Calculated properties

Formula & Functional & Remark & E_ads (vs. isolated atom, negative = bound) [eV] \\
\hline
a single Al adatom on Cu(100) under 1.5% of biaxial compression & RPBE & the same calculation in r2SCAN+rVV10 missed its lab check on metal adatoms & -3.008 \\
single Co adatom on the Ru(0001) surface alloy with 25 at.% Zr in the outermost layer & RPBE & the same calculation in r2SCAN+rVV10 missed its lab check on metal adatoms; the added element's arrangement is assumed & -3.992 \\